NO on the (321) surface of molybdenum by rev-vdW-DF2 (remark: some starts fell apart, so it may be short-lived) => shortest bond from adsorbate N to surface Mo 2.01 Å, shortest bond from adsorbate O to surface Mo 2.00 Å, N-O bond length within the adsorbate 1.40 Å